Simulation summary

- PbCd2CoF8 (P2/m): r²SCAN+U magnitude of the Co spin magnetic moment with spin-orbit coupling 2.70 Bohr magnetons
- Mo2AsP3 (#8): DFT-r2SCAN formation energy -0.48 eV/atom
- RbSbBrF3 (#2): DFT-r2SCAN n-type DOS effective mass 1.0 m0, Nc at room temperature 2.7e+19 per cm³, energy distance from the lowest conduction band to the next 0.61 eV, mh 5.2 m0, density-of-states mass md* for holes 9.5 m0, effective density of states for holes at room temperature 7.4e+20 per cm³
- Ca7Sn2GeN2 (#65): DFT-r2SCAN formation energy -0.93 eV/atom